First-principles data

CaV3O(PO4)3 (P2_1) by r2SCAN+U → electron effective mass 47.00 m0
Co14IrPt (P4/mmm) by DFT (r2SCAN) → average Bader charge of Co 0.13 e, average Bader charge of Ir -0.87 e, average Bader charge of Pt -0.92 e